DFT results

We ran DFT-r2SCAN on CaMgCuGa in C2/m, no. 12 and found that its magnitude of C_Q(Mg) is 3.30 MHz, its max. NQR freq. (Mg) is 0.971 MHz, its copper electric field gradient (V_zz) is 5.29 ×10²¹ V/m², its Cu quadrupolar asymmetry parameter η_Q is 0.08, its magnitude of C_Q(Cu) is 28.1 MHz and its max. NQR freq. (Cu) is 14.1 MHz.
When Rb3IBrF in C2/m, no. 12 is calculated with r2SCAN+rVV10, the magnitude of C_Q(Br) is 6.84 MHz, the max. NQR freq. (Br) is 3.80 MHz, the fluorine electric field gradient (V_zz) is 0.49 ×10²¹ V/m² and the F quadrupolar asymmetry parameter η_Q is 0.88.
When copper(I) tetracyanoborate in P-43m, no. 215 is calculated with DFT-r2SCAN, the magnitude of C_Q(N) is 3.25 MHz and the max. NQR freq. (N) is 2.44 MHz.
We ran DFT-r2SCAN on Ba2NiAsN in P4/mmm, no. 123 and found that its magnitude of C_Q(Ni) is 10.7 MHz, its max. NQR freq. (Ni) is 5.35 MHz, its arsenic electric field gradient (V_zz) is 25.6 ×10²¹ V/m², its As quadrupolar asymmetry parameter η_Q is 0.00, its magnitude of C_Q(As) is 193 MHz and its max. NQR freq. (As) is 96.4 MHz.